According to GGA-PBEsol, a nanosheet of NbS₂ has a mean nearest-neighbour distance of 2.460 angstrom, a vertical height h between the lowest and highest atoms of 3.114 angstrom, a lattice parameter a of 3.300 angstrom and a mean distance between the sulfur site and the 3 closest atoms of 2.460 angstrom.
According to GGA-PBEsol, In₂GaAs₃ (I-4m2) (under biaxial strain of +2.4% in the (001) plane, other dimensions fixed) has a mean nearest-neighbour distance of 2.598 angstrom, a minimum distance from Ga to its nearest neighbors of 2.538 angstrom and a largest Ga–ligand distance in the first coordination shell of 2.538 angstrom.
At the GGA-PBE level, a nanosheet of Bi₂ScIn₃Sb₂Te₁₂ (biaxial strain ε_∥ = +3%) shows a mean nearest-neighbour distance of 2.971 angstrom, a vertical height h between the lowest and highest atoms of 7.069 angstrom, a minimum distance from In to its nearest neighbors of 2.899 angstrom and a largest In–ligand distance in the first coordination shell of 3.515 angstrom.
According to GGA-PBE, HgZnBiBr (P3m1) (fixed HgZnBiI cell) (remark: doubtful) has a mean nearest-neighbour distance of 2.767 angstrom.
According to GGA-PBEsol, bcc Fe (Im-3m) (+4.5% biaxial strain in the (111) plane, other dimensions held) has a mean nearest-neighbour distance of 2.411 angstrom, a minimum distance from Fe to its nearest neighbors of 2.411 angstrom and a largest Fe–ligand distance in the first coordination shell of 2.508 angstrom.
At the GGA-PBEsol level, Ir₃NiSi₄ (R3) (fixed Co₃NiSi₄ cell) shows a mean nearest-neighbour distance of 2.294 angstrom and a mean distance between the iridium site and the 13 closest atoms of 2.533 angstrom.
According to r²SCAN, Ni₂₀B₆Sn₃ (Fm-3m) (uniaxially strained by +3% along [111], zero transverse strain) has a mean nearest-neighbour distance of 2.151 angstrom, a minimum distance from Ni to its nearest neighbors of 2.075 angstrom and a largest Ni–ligand distance in the first coordination shell of 2.165 angstrom.
At the LDA level, Al2AsSb (R3m) (+1.5% biaxial strain in the (0001) plane, other dimensions held) shows a mean nearest-neighbour distance of 2.523 angstrom, a minimum distance from Al to its nearest neighbors of 2.463 angstrom and a largest Al–ligand distance in the first coordination shell of 2.661 angstrom.